DFT results

According to r²SCAN+rVV10, BrI3Ru (P2_1/m, monoclinic) has a size of the spin moment per ruthenium atom with spin-orbit interaction included of 1.06 Bohr magnetons.

According to DFT-r2SCAN, IrSiTi (P-62m, hexagonal) has a DOS at EF with SOC of 0.59 per eV per atom and an E_coh (SOC) of 6.26 eV/atom.

According to DFT-r2SCAN, AsBiCd2O6 (Cmc2_1, orthorhombic) has an E_hull of 0.0 meV/atom, a crystal binding energy relative to isolated atoms of 3.84 eV/atom, a crystal density of 7.09 g/cm^3 and a ΔEf with SOC of -1.366 eV/atom.

According to DFT-r2SCAN, RhScSi2 (Pnma, orthorhombic) has a Sc 3d PDOS per atom integrated over occupied states of 2.0, an occupied Sc 3d band centre relative to EF of -2.65 eV, a Rh 4d PDOS per atom integrated over occupied states of 8.4, an occupied Rh 4d band centre relative to EF of -3.53 eV, a Si 3p PDOS per atom integrated over occupied states of 2.9 and an occupied Si 3p band centre relative to EF of -4.21 eV.

At the r²SCAN+U level, FeO6RhSb (P-31c, trigonal) shows a logarithmic derivative of the magnetic moment with respect to volume of 0.10 and a bulk modulus under hydrostatic loading of 184 GPa.

At the r²SCAN+rVV10 level, In2Se3 (Cc, monoclinic) shows an In 5s PDOS per atom integrated over occupied states of 1.0, an occupied In 5s band centre relative to the VBM of -6.07 eV, an In 5p PDOS per atom integrated over occupied states of 1.6, a Se 4p PDOS per atom integrated over occupied states of 4.5 and an occupied Se 4p band centre relative to the VBM of -2.43 eV.

At the r²SCAN+U level, Al2CaF4H2MnNa2O10P2 (P-1, triclinic) shows a mn* at 4° to the bc-plane normal of 0.49 m_e, an electron effective mass along a direction 3° from [01−1] of 0.52 m_e and an electron effective mass along a direction 3° from [011] of 0.53 m_e.

According to DFT-r2SCAN, MnTe2Ti6 (P-62m, hexagonal) has a logarithmic derivative of the magnetic moment with respect to volume of 3.03 and a bulk modulus under hydrostatic loading of 113 GPa.